Calculated properties

| Crystal | Space group | Functional | Result |
|---|---|---|---|
| orthorhombic OsTe2 | Pnnm, no. 58 | r²SCAN | splitting of the top two valence bands 0.44 eV |
| orthorhombic SrPdAl | Pbcm, no. 57 | r²SCAN | Im ε_inter at ħω = 3 eV 6.2; Im ε_inter at ħω = 5 eV 4.9 |